DFT results

compound & symmetry & functional & result \\
\hline
monoclinic F$_{2}$Pd & P2$_{1}$/c & r2SCAN+rVV10 & exfoliation energy 23.9 meV/Å²; exfoliation energy 84 meV/atom; layer ionisation energy 7.40 eV; layer electron affinity 6.07 eV \\
orthorhombic CoCrSe$_{2}$ & Pmm2 & r2SCAN+rVV10 & exfoliation energy 20.8 meV/Å²; exfoliation energy 77 meV/atom; layer states at Fermi level 0.28 per eV per atom; layer band overlap 0.39 eV \\
tetragonal GeMg$_{2}$Se$_{4}$ & I-42m & r2SCAN+rVV10 & exfoliation energy 18.5 meV/Å²; exfoliation energy 109 meV/atom; layer ionisation energy 6.45 eV; layer electron affinity 3.62 eV \\
rhombohedral BaInRhSr & R3m & r2SCAN+rVV10 & exfoliation energy 33.2 meV/Å²; exfoliation energy 152 meV/atom; exfoliation energy from a better stacking 33.5 meV/Å²; layer states at Fermi level 0.85 per eV per atom; layer step in vacuum level 0.02 eV \\
trigonal EuO$_{8}$Tc$_{2}$ & P-3m1 & r2SCAN+rVV10 & exfoliation energy 25.5 meV/Å²; exfoliation energy 81 meV/atom; layer ionisation energy 5.49 eV; layer electron affinity 5.36 eV \\
monoclinic C$_{3}$H$_{4}$CuN$_{3}$S & P2$_{1}$/c & r2SCAN+rVV10 & exfoliation energy 16.6 meV/Å²; exfoliation energy 21 meV/atom; layer ionisation energy 2.83 eV; layer electron affinity 0.40 eV \\
triclinic CuN$_{2}$O$_{6}$ & P-1 & r2SCAN+rVV10 & exfoliation energy 20.1 meV/Å²; exfoliation energy 42 meV/atom; layer ionisation energy 6.96 eV; layer electron affinity 5.90 eV \\
monoclinic Cl$_{4}$KNbO & C2 & r2SCAN+rVV10 & exfoliation energy 13.0 meV/Å²; exfoliation energy 53 meV/atom; layer ionisation energy 8.20 eV; layer electron affinity 5.37 eV \\
V3O2Te4 & C2/m & r2SCAN+rVV10 & exfoliation energy 14.8 meV/Å²; exfoliation energy 51 meV/atom; layer states at Fermi level 0.36 per eV per atom; layer work function 5.24 eV; layer net moment 5.5 μB per formula unit \\
orthorhombic Ba$_{3}$Cu & Cmcm & r2SCAN+rVV10 & exfoliation energy 44.2 meV/Å²; exfoliation energy 281 meV/atom; layer states at Fermi level 1.19 per eV per atom; layer work function 2.56 eV; layer thickness between outermost nuclei 4.27 Å \\
HfGe2F8 & C2/m & r2SCAN+rVV10 & exfoliation energy 14.4 meV/Å²; exfoliation energy 44 meV/atom; layer ionisation energy 7.32 eV \\
triclinic S$_{3}$SeVY & P-1 & r2SCAN+rVV10 & exfoliation energy 16.2 meV/Å²; exfoliation energy 58 meV/atom; layer ionisation energy 6.68 eV; layer electron affinity 5.25 eV \\
hexagonal Br$_{2}$FGd & P6$_{3}$/mmc & r2SCAN+rVV10 & exfoliation energy 12.7 meV/Å²; exfoliation energy 44 meV/atom; layer ionisation energy 7.89 eV; layer electron affinity 4.36 eV \\
monoclinic Ag$_{2}$CdP$_{2}$S$_{6}$ & C2/c & r2SCAN+rVV10 & exfoliation energy 19.6 meV/Å²; exfoliation energy 63 meV/atom; layer ionisation energy 6.34 eV; layer electron affinity 3.85 eV; layer thickness between outermost nuclei 3.53 Å \\
hexagonal S$_{2}$Ti & P6$_{3}$/mmc & r2SCAN+rVV10 & exfoliation energy 13.3 meV/Å²; exfoliation energy 45 meV/atom; exfoliation energy from a better stacking 19.5 meV/Å²; layer ionisation energy 6.08 eV \\
rhombohedral Co$_{3}$MnO$_{8}$ & R-3m & r2SCAN+U+rVV10 & exfoliation energy 22.2 meV/Å²; exfoliation energy 51 meV/atom; layer ionisation energy 8.77 eV; layer electron affinity 7.01 eV \\
rhombohedral Bi$_{2}$CaO$_{4}$ & R-3m & r2SCAN+rVV10 & exfoliation energy 17.5 meV/Å²; exfoliation energy 33 meV/atom; exfoliation energy from a better stacking 22.2 meV/Å² \\
NiSnSe4 & C2/m & r2SCAN+rVV10 & exfoliation energy 26.6 meV/Å²; exfoliation energy 104 meV/atom; layer ionisation energy 5.69 eV; layer electron affinity 5.40 eV \\
rhombohedral O$_{6}$S$_{2}$Sr & R3 & r2SCAN+rVV10 & exfoliation energy 6.9 meV/Å²; exfoliation energy 23 meV/atom; layer ionisation energy 8.36 eV; layer electron affinity 1.96 eV \\
orthorhombic Ir$_{2}$NiSe$_{5}$ & Cmcm & r2SCAN+rVV10 & exfoliation energy 21.8 meV/Å²; exfoliation energy 75 meV/atom; layer states at Fermi level 0.43 per eV per atom; layer work function 5.09 eV; layer thickness between outermost nuclei 3.99 Å \\
CaZnPI & R-3m & r2SCAN+rVV10 & exfoliation energy 13.8 meV/Å²; exfoliation energy 25 meV/atom; exfoliation energy from a better stacking 14.1 meV/Å²; layer ionisation energy 5.82 eV \\
Ce2Te5 & Cmcm & r2SCAN+rVV10 & exfoliation energy 22.5 meV/Å²; exfoliation energy 32 meV/atom; layer states at Fermi level 1.32 per eV per atom; layer work function 5.14 eV; layer net moment 0.08 μB per formula unit \\
BaLaIr & R-3m & r2SCAN+rVV10 & exfoliation energy 38.9 meV/Å²; exfoliation energy 208 meV/atom; exfoliation energy from a better stacking 42.4 meV/Å²; layer states at Fermi level 0.94 per eV per atom; layer step in vacuum level 0.29 eV \\
monoclinic AlGeNaSe$_{3}$ & P2$_{1}$/m & r2SCAN+rVV10 & exfoliation energy 29.8 meV/Å²; exfoliation energy 64 meV/atom; layer ionisation energy 5.31 eV; layer electron affinity 3.27 eV \\
CaSb2F12 & P-1 & r2SCAN+rVV10 & exfoliation energy 16.4 meV/Å²; exfoliation energy 28 meV/atom; layer ionisation energy 11.31 eV \\
orthorhombic NbTe$_{5}$ & Cmcm & r2SCAN+rVV10 & exfoliation energy 17.3 meV/Å²; exfoliation energy 77 meV/atom; layer states at Fermi level 0.36 per eV per atom; layer work function 4.45 eV; layer thickness between outermost nuclei 5.10 Å \\
monoclinic ordered ZrTe$_{0.5}$S$_{1.5}$ & C2/m & r2SCAN+rVV10 & exfoliation energy 16.1 meV/Å²; exfoliation energy 65 meV/atom; layer ionisation energy 5.34 eV \\
RaPb2As2 & R-3m & r2SCAN+rVV10 & exfoliation energy 29.9 meV/Å²; exfoliation energy 101 meV/atom; layer ionisation energy 3.98 eV; layer electron affinity 3.13 eV \\
CuPd2F11 & Ibam & r2SCAN+rVV10 & exfoliation energy 9.3 meV/Å²; exfoliation energy 26 meV/atom; layer ionisation energy 9.75 eV; layer electron affinity 9.64 eV; layer net moment 0.00 μB per formula unit \\
Ni2IrSe6 & C2/m & r2SCAN+rVV10 & exfoliation energy 36.6 meV/Å²; exfoliation energy 137 meV/atom; layer states at Fermi level 0.27 per eV per atom; layer work function 5.47 eV; layer thickness between outermost nuclei 2.70 Å \\
trigonal AlTe & P-3m1 & r2SCAN+rVV10 & exfoliation energy 13.5 meV/Å²; exfoliation energy 49 meV/atom; exfoliation energy from a better stacking 14.1 meV/Å² \\
tetragonal BaCaZn & P4/nmm & r2SCAN+rVV10 & exfoliation energy 46.2 meV/Å²; exfoliation energy 117 meV/atom; layer states at Fermi level 0.81 per eV per atom; layer work function 2.72 eV; layer thickness between outermost nuclei 10.20 Å \\